Simulation summary

* tBuOH adsorbed on hydroxylated anatase TiO2(001), with 4.7 terminal OH per nm², adsorbed as the whole molecule, 0.78 per square nanometre: ωB97M-V//r2SCAN+rVV10 (remark: not checked against measurements; the real surface's reconstruction is left out) adsorption energy (negative if bound) -0.81 eV
* glassy LaAlO3, reaction La-O + NH3 → La-NH2 + H-O of one molecule with one La-O bond, at one 2.28 Å bond picked for a low transition state, with the attacked La bonded to 6 O, and the leaving O to 3 La at angles of 103° and 114° to the bond, before the molecule comes: r2SCAN+rVV10 (remark: a learned potential made the glass) Bader atomic charge Q of the attacked lanthanum centre 2.12 e, Bader charge of the leaving oxygen -1.34 e